First-principles data

DFT-HSE06 run on monoclinic Bi2In4Li2SeS3 [C2] finished: alloy formation enthalpy from the I-4m2 parent compounds LiIn2BiSe2 and LiIn2BiS2 = 0.413 meV atom⁻¹